At the HSE06 hybrid DFT level, BiNa2LaS4 (space group P-1) (ε_[001] = -1%, uniaxial) shows a calculated electronic band gap of 3.12 eV.

According to r2SCAN meta-GGA, CuBGe4N4 (space group P-43m) has a hole conductivity effective mass (directional harmonic mean) of 0.930 m_e.